gas-phase reaction NiCp2 → NiCp + Cp | CCSD(T)//PBE0-D3(BJ) (remark: not checked against measurements) | reaction enthalpy at 298 K: 372.3 kJ/mol
gas-phase abstraction Ir(MeCp)(chd) + Cl → Ir(cyclo[C(CH2)CHCHCHCH])(chd) + HCl, chd: 1,3-cyclohexadiene | r²SCAN-D4//ωB97X-D3(BJ) (remark: the same calculation in ωB97M-V missed its lab check on transition metals' reaction enthalpies) | reaction enthalpy at 298 K: -66.0 kJ/mol
the gas-phase reaction CoCp2 + Si(OH)4 → Co(OSi(OH)3)Cp + CpH, second reactant: a molecular model of a silanol, in a model with no Si-H; surface modeled: silica | ωB97M-V//ωB97X-D3(BJ) (remark: not checked against measurements) | reaction enthalpy at 298 K: 59.1 kJ/mol | Gibbs energy of reaction at 100 °C and 1 bar: 43.3 kJ/mol | Gibbs energy of reaction at 200 °C and 1 bar: 40.2 kJ/mol | Gibbs energy of reaction at 300 °C and 1 bar: 37.3 kJ/mol | Gibbs energy of reaction at 400 °C and 1 bar: 34.6 kJ/mol
gas-phase reaction SbH2(vinyl) → SbH3 + C2H2 | ωB97M-V//PBE0-D3(BJ) (remark: not checked against measurements) | reaction enthalpy at 298 K: 148.1 kJ/mol | Gibbs energy of reaction at 298 K and 1 bar: 110 kJ/mol | Gibbs energy of reaction at 500 K and 1 bar: 84 kJ/mol | Gibbs energy of reaction at 700 K and 1 bar: 57 kJ/mol
gas-phase reaction AlHMe2 + H2O → AlHMe(OH) + CH4 | ωB97M-V//PBE0-D3(BJ) (remark: not checked against measurements) | reaction enthalpy at 298 K: -143.6 kJ/mol | Gibbs energy of reaction at 298 K and 1 bar: -138 kJ/mol | Gibbs energy of reaction at 500 K and 1 bar: -135 kJ/mol | Gibbs energy of reaction at 700 K and 1 bar: -132 kJ/mol
AlH(CH3)2 + Zn(C2H5)2 → AlH(C2H5)(CH3) + Zn(C2H5)(CH3) (gas-phase ligand exchange) | ωB97M-V//ωB97X-D3(BJ) (remark: not checked against measurements) | reaction enthalpy at 298 K: -3.3 kJ/mol | Gibbs energy of reaction at 100 °C and 1 bar: -6.9 kJ/mol | Gibbs energy of reaction at 200 °C and 1 bar: -8.0 kJ/mol | Gibbs energy of reaction at 300 °C and 1 bar: -9.1 kJ/mol | Gibbs energy of reaction at 400 °C and 1 bar: -10.2 kJ/mol
gas-phase reaction Mo(C6H6)(CO)3 → Mo(C6H6)(CO)2 + CO | ωB97M-V//PBE0-D3(BJ) (remark: this method missed its lab check) | reaction enthalpy at 298 K: 202.0 kJ/mol
gas-phase reaction TiBr4 + HF → TiFBr3 + HBr | PBE0-D3(BJ) (remark: not checked against measurements) | reaction enthalpy at 298 K: -16.0 kJ/mol | reaction entropy at 298 K and 1 bar: 19 J/(mol K)
gas-phase reaction MoOF3 + SiH4 → Mo(O)HF2 + SiH3F | CCSD(T)//PBE0-D3(BJ) (remark: not checked against measurements) | reaction enthalpy at 298 K: -57.8 kJ/mol
gas-phase reaction NH3 + Si(O)(OSiH3)2 → Si(OH)(NH2)(OSiH3)2, second reactant: a molecular model of a silanone, which is an Si=O; surface modeled: silica | PBE0-D3(BJ)//ωB97X-D3(BJ) (remark: not checked against measurements) | reaction enthalpy at 298 K: -258.4 kJ/mol
the gas-phase reaction cyclo[C(CH3)(SiI3)CHCHCHCH] → cyclo[C(CH3)(SiI2)CHCHCHCH] + I | r²SCAN-D4//PBE0-D3(BJ) (remark: not checked against measurements) | reaction enthalpy at 298 K: 269.2 kJ/mol
gas-phase oxidative addition Ru(chd)(CO)2 + HI → RuH(chd)I(CO)2, chd: 1,3-cyclohexadiene | ωB97M-V//ωB97X-D3(BJ) (remark: this method missed its lab check on transition metals' reaction enthalpies; a species has a lower, rearranged form; the path may end in a higher isomer of the product) | reaction enthalpy at 298 K: -148.7 kJ/mol | Gibbs energy of reaction at 100 °C and 1 bar: -87.6 kJ/mol | Gibbs energy of reaction at 200 °C and 1 bar: -70.9 kJ/mol | Gibbs energy of reaction at 300 °C and 1 bar: -54.3 kJ/mol | Gibbs energy of reaction at 400 °C and 1 bar: -37.7 kJ/mol